First-principles data

bare Rh(111) surface, surface Rh atom (bonded to H and 9 Rh; level with the adsorbate-free surface's top heavy atom; one of 4 alike) beside reacted PH3 (split into HP (on Rh) and 2 × H (on Rh)), θ = 1.01 nm⁻² | r2SCAN+rVV10 (remark: other products may be lower) | interatomic distance between bonded Rh and H atoms: 1.87 angstrom | shortest Rh–Rh bond length: 2.62 angstrom | longest Rh–Rh bond: 2.75 angstrom